DFT results

Within r²SCAN+rVV10, Y dopant on the Hf site at the 180° (010) domain wall in orthorhombic Pca2_1 HfO2 (tetragonal-preserving, in-register wall, +1% biaxial strain normal to the polar direction, q=-1, defect at (0, 0, 0) in non-polar parent coordinates, wall area per defect 53 Å²) is found to have a shortest bond of Y (at its best place at the wall) of 2.16 Å, a Bader charge of Y (at its best place at the wall) of 2.25 e, a shortest bond of Y (in its preferred domain) of 2.17 Å and a Bader charge of Y (in its preferred domain) of 2.25 e.